Computed values

compound	symmetry	system	functional	remark	result
ZrIrZn5	P4/mmm	-	LDA	-	N(E) within ~0.2 eV of E_F 0.396 states/eV per atom
Pb4SnSe3Te2	I4mm	+1% biaxial strain parallel to (001)	HSE06	-	computed band gap 0.71 eV
Hf3Zr3CoBi2	P-62m	-	SevenNet-l3i5 (machine-learned potential)	-	frequency of the lowest Γ-point optical mode (negative values denote imaginary frequencies) 52.16 cm^-1
InHfTi2N4	P2/m	-	GGA-PBEsol	-	volume per atom 10.7 Å³/atom
Ba3Bi2Sb4	C2/c	-	PET-OMAD-S+D3(BJ) (machine-learned potential)	-	formation energy per atom -0.62 eV/atom
Y4GeBiSe2	Imma	Imma order with 46% unlike pairs	GAM	doubtful: it includes the strain energy of another functional's geometry	energy relative to the P2/m ordering 0.247 meV/atom
BaSrFe2O6	P4/mmm	[001], [100] shear strain component = +4.5%	GGA-PBEsol	doubtful	spin polarisation of the electronic states near the Fermi level -26.19 %
CoCu4	P42/m	-	GGA-PBEsol	-	volume per atom 11.2 Å³/atom
HfSnS3Se	Cm	uniaxial strain ε = -1.6% along [010]	r²SCAN+D3(BJ)	-	unit-cell edge length a 13.69 Å; unit cell dimension b 3.608 Å; c-axis lattice parameter 6.438 Å; calculated density 5.566 g/cm^3; average nearest-neighbour interatomic distance 2.550 Å; minimum first-shell distance around Se 2.671 Å
C18H10Cl2O2Te2	P-1	-	r²SCAN+rVV10	-	volume per atom 11.9 Å³/atom
Li3VO4	P2/c	-	SOGGA11	-	hole effective mass (harmonic mean over directions) 1.524 m₀
UCuGe	P-6m2	-	PBEsol+SOC	-	net spin moment 0.68 μB per atom
Co3Pb	Cmcm	-	HSE06	doubtful	formation energy per atom 0.12 eV/atom
BaSr2Bi2O6	I4/mmm	-	MACE-MPA-0+D3(BJ) (machine-learned potential)	-	volume per atom 18.3 Å³/atom
WGa8	I4/mmm	-	SG4	-	formation energy per atom 0.09 eV/atom
In4GaScN6	Pmm2	-	rSCAN	-	hole effective mass (harmonic mean over directions) 0.315 m₀
C12H8AgN5O3	C2	at a pressure of 4 GPa	HISS	-	computed band gap 3.44 eV
Ti2MoS6	-	2D slab, using the W2MoS6 cell parameters	HSE06	-	computed band gap 0.00 eV
YZr4O10	I4/m	+4.5% shear strain between [110] and [001]	GGA-PBEsol	-	computed band gap 0.00 eV
Fe2Co	P-3m1	ε_biax = +2.4% in the (0001) plane, all other strains zero	HSE06	-	net spin moment 2.56 μB per atom
ordered Sn0.5Si0.375Ge0.125	P3m1	-	HSE06	-	computed band gap 0.77 eV
SnZnTe2	P3m1	-	BEEF-vdW	without LO-TO splitting	maximum zone-center phonon frequency (no LO-TO splitting) 189 cm^-1
ZnSnP14	Pnma	uniaxial strain ε = -1.5% along [010]	GGA-PBEsol	-	frequency of the lowest Γ-point optical mode (negative values denote imaginary frequencies) 33.54 cm^-1
gray As	R-3m	+2.4% biaxial strain in the (0001) plane, other dimensions held	r²SCAN+D3(BJ)	-	average nearest-neighbour interatomic distance 2.549 Å; minimum first-shell distance around As 2.549 Å; maximum first-shell bond length around arsenic 2.549 Å
SrSc2ZrO6	P4/mmm	-	GGA-PBEsol	doubtful	hole effective mass (harmonic mean over directions) 0.911 m₀
Ba2IrAuCd4	Amm2	-	SevenNet-l3i5 (machine-learned potential)	-	bulk elastic modulus 31 GPa
Y2CoMoO6	R-3	-	r²SCAN-L	not the ground state	net spin moment 0.30 μB per atom
VSe	Cmcm	uniaxial strain ε = -1.5% along [010]	MACE-MPA-0 (machine-learned potential)	doubtful: it relaxed to a cell whose proportions differ from the given one's by over 8%	E_strain 0.167 meV/atom; uniaxial normal stress (compression negative) -0.219 GPa
FeCo3Pd	P2_1/m	-	r²SCAN+rVV10	doubtful: it includes the strain energy of another functional's geometry	formation energy per atom 0.00 eV/atom
FeCo9Pt2	P3m1	ε_biax = +3% in the (11-20) plane, all other strains zero	GGA-PBEsol	-	net spin moment 1.57 μB per atom
BaRu2BiP	I4mm	-	HSE06	-	volume per atom 22.9 Å³/atom
Rb2NiCl5	I4mm	-	GGA-PBEsol	-	net spin moment 0.12 μB per atom